Computed values

With DFT-r2SCAN, we obtain for B2S6Sr3 (#15) a band gap pressure coefficient of -37.9 meV/GPa, a calculated band-gap deformation potential dE_g/d ln V of 1.48 eV and a K of 39.2 GPa.
Calculations on Mn4O8Zn (#166) with r2SCAN+U yield a ⟨V_Bader⟩(Zn) of 9.3 Å³, a ⟨V_Bader⟩(Mn) of 7.5 Å³ and a ⟨V_Bader⟩(O) of 13.5 Å³.
Calculations on La2Pd2Pt6Sb (#38) with DFT-r2SCAN yield a reflectance at 450 nm of 52 %, a reflectance at 550 nm of 55 %, a reflectance at 633 nm of 59 % and a reflectance at 650 nm of 60 %.
Calculations on Cs2SrZn2S4 (C2/m) with r2SCAN+rVV10 yield a nearest-neighbour Zn–S distance of 2.27 Å, a nearest-neighbour Sr–S distance of 2.93 Å and a nearest-neighbour Cs–S distance of 3.48 Å.
With r2SCAN+rVV10 shifted to the HSE06 gap, we obtain for CdFr2Rb2Sb2 (#166) a refractive index perpendicular to the c axis at 589 nm of 2.63 and a c-axis refractive index at 589 nm of 4.12.
With DFT-r2SCAN, we obtain for Co2NiPt3 (#65) a bulk modulus B of 228 GPa.
With r2SCAN+rVV10, we obtain for BrTcTh (#166) a mean atomic volume of 27.7 Å³/atom.
Calculations on AgLa3Rh (#63) with DFT-r2SCAN yield an imaginary part of the interband dielectric function at 0.5 eV of 84, an imaginary part of the interband dielectric function at 0.75 eV of 54, an imaginary part of the interband dielectric function at 1 eV of 37, an imaginary part of the interband dielectric function at 1.25 eV of 26, an imaginary part of the interband dielectric function at 1.5 eV of 22 and an imaginary part of the interband dielectric function at 2 eV of 16.
With r2SCAN+rVV10, we obtain for AgC3N2H6S (#2) a modulus of elasticity in shear of 7.6 GPa, a modulus of elasticity of 19.9 GPa, a Poisson coefficient of 0.31, a theoretical density of 2.54 g/cm3, a K of 16.5 GPa and a universal anisotropy factor AU of 2.2.
Calculations on AsCuSe (#164) with DFT-r2SCAN yield an imaginary part of the interband dielectric function at 3 eV of 7.7 and an imaginary part of the interband dielectric function at 5 eV of 7.2.
Calculations on CoNi14Ru (#38) with DFT-r2SCAN yield a number of electrons in occupied 3d states per Co atom of 7.7, a Co 3d-band center vs. EF (occupied states) of -2.94 eV, a number of electrons in occupied 3d states per Ni atom of 8.8, a Ni 3d-band center vs. EF (occupied states) of -2.36 eV, a number of electrons in occupied 4d states per Ru atom of 7.5 and a Ru 4d-band center vs. EF (occupied states) of -3.22 eV.
With r2SCAN+U, we obtain for Br12Ce2Rb5 (#12) a Drude plasma energy ħΩ_p of 0.13 eV, an RMS Fermi velocity of 0.21 ×10⁵ m/s, a ρλ of 696 ×10⁻¹⁶ Ω m², a lowest plasma frequency ωp of 0.01 eV, a largest principal plasma frequency of 0.22 eV and a figure of merit ρλ along the optimal transport axis of 275 ×10⁻¹⁶ Ω m².
Calculations on IrLa4Sn3 (#25) with DFT-r2SCAN yield a calculated electronic band gap of 0.00 eV.
Calculations on Pd5AuIn6 (Cmmm) with DFT-r2SCAN yield a calculated electronic band gap of 0.00 eV.
Calculations on B2EuF8 (#12) with DFT-r2SCAN yield a Eu local moment of 6.83 Bohr magnetons.
With r2SCAN+rVV10, we obtain for FrSb2 (#12) a me* of 0.23 mₑ.
Calculations on PaPu3S8Tl3 (#166) with r2SCAN+rVV10 shifted to the HSE06 gap yield a zero-frequency electronic refractive index of 2.56, an optical permittivity ε_opt of 6.54, a refractive index at a wavelength of 589 nm of 2.56, a birefringence in the long-wavelength limit of 0.310, a double refraction for 589 nm light of 0.295 and a direct-transition absorption onset at α = 1 × 10⁴ cm⁻¹ of 1.83 eV.
Calculations on PtPS (Pbcn) with r2SCAN+rVV10 yield a hole density-of-states effective mass of 2.9 mₑ, a valence band effective density of states Nv at room temperature of 1.2e+20 cm^-3 and an energy spacing of the two uppermost valence bands of 0.00 eV.
Calculations on AgCuF5 (C2/m) with r2SCAN+U+rVV10 yield a calculated electronic band gap of 0.26 eV.
Calculations on As2CsS4 (#2) with r2SCAN + SOC yield a magnitude of the valence-band spin splitting of 0.00 meV, a valence-band spin-splitting constant of 0.00 eV Å, a spin splitting ΔCB of 0.00 meV and a linear spin-splitting coefficient of the conduction band of 0.00 eV Å.
Calculations on Ni2PaTeO8 (Cmmm) with r2SCAN+U yield a ⟨V_Bader⟩(Ni) of 8.8 Å³, a ⟨V_Bader⟩(Pa) of 15.6 Å³, a ⟨V_Bader⟩(Te) of 8.5 Å³ and a ⟨V_Bader⟩(O) of 12.2 Å³.
With DFT-r2SCAN, we obtain for Li2C2 (Immm) a ⟨V_Bader⟩(Li) of 3.4 Å³ and a ⟨V_Bader⟩(C) of 19.9 Å³.
With DFT-r2SCAN, we obtain for Pd5AgZn4 (P4/mmm) a formation enthalpy of -0.51 eV per atom.
With r2SCAN+rVV10, we obtain for ordered RbMg0.5Zn0.5P (#72) an electron effective mass along [100] of 0.25 mₑ, a conduction-band effective mass along c of 0.27 mₑ and an electron m* (∥ b) of 1.2 mₑ.
Calculations on CsGeRbSSe2 (#12) with r2SCAN+rVV10 yield a m*_DOS (electrons) of 1.4 mₑ, a conduction band effective density of states Nc at room temperature of 4.1e+19 cm^-3, an E_CB2 − E_CB1 of 0.53 eV, a hole mass of 2.5 mₑ, a hole density-of-states effective mass of 3.6 mₑ and a valence band effective density of states Nv at room temperature of 1.7e+20 cm^-3.
Calculations on IrS4Sb (#12) with r2SCAN+rVV10 yield a me* of 0.60 mₑ.
With r2SCAN+rVV10, we obtain for diindium triselenide (#44) a Vzz(In) of -8.58 ×10²¹ V/m², an EFG asymmetry parameter η at the In site of 0.05, an In quadrupolar coupling constant CQ (absolute value) of 160 MHz and a highest In NQR frequency of 26.7 MHz.
Calculations on Mo3Nb2Ti2 (#12) with DFT-r2SCAN yield a Nb quadrupolar coupling constant CQ (absolute value) of 11.6 MHz and a highest Nb NQR frequency of 1.91 MHz.
Calculations on Tl2PtBrCl5 (I4mm) with r2SCAN+rVV10 yield a calculated electronic band gap of 1.54 eV.
Calculations on LaPdGe3 (I4mm) with DFT-r2SCAN yield a nearest-neighbour Pd–Ge distance of 2.47 Å and a nearest-neighbour La–Ge distance of 3.28 Å.
With r2SCAN+rVV10, we obtain for BrCl3CuFr2 (#107) a Br quadrupolar coupling constant CQ (absolute value) of 207 MHz and a highest Br NQR frequency of 103 MHz.
With r2SCAN+U+rVV10, we obtain for I6TiV (#162) a mean atomic volume of 36.0 Å³/atom.